Simulation summary

Calculations on PtNiAgAl3 in P3m1 with PBEsol yield a bulk modulus B_0 of 142 GPa.
Calculations on Ti3Mo2Pt in P4/mmm with HSE06 yield a DOS within ~0.2 eV of E_F of 0.795 states/eV per atom.
Calculations on Ag2HfCl6 in P-31m with SevenNet-l3i5+D3(BJ) (machine-learned potential) yield an atomic volume of 25 Å3/atom.
Calculations on Sn on the P site (Sn_P) (site 5 of 6) in InGa4BP6 in P3m1 (1 in 24) with BEEF-vdW (remark: doubtful: it includes the strain energy of another functional's geometry) yield an energy of substitution of 2.3 eV.
With PBEsol, we obtain for a neutral vacancy on the Ir sublattice (V_Ir) in IrCo5Al2 in Amm2 (32-atom cell) a DOS within ~0.4 eV of E_F of 1.272 states/eV per atom, a spin polarization near the Fermi level of -58.82 %, a cell spin magnetic moment of 27.21 Bohr magnetons and a maximum site-projected spin moment of 1.466 Bohr magnetons.
With mBEEF, we obtain for In9GaPb2 in Pmmm (remark: doubtful: the k-mesh, or the interpolation on it, may be too coarse) a DOS within ~0.4 eV of E_F of 0.383 states/eV per atom.
With r2SCAN+SOC, we obtain for a neutral Ta vacancy in MgTaPd6 in P4/mmm (32-atom cell) a DOS within ~0.4 eV of E_F of 0.738 states/eV per atom.
With PBEsol, we obtain for a (0 1 0)-oriented surface of MnRhP in Pnma (3.6 Å film) a DOS within ~0.2 eV of E_F of 0.566 states/eV per atom, a spin polarization near the Fermi level of -32.01 % and a maximum site-projected spin moment of 3.178 Bohr magnetons.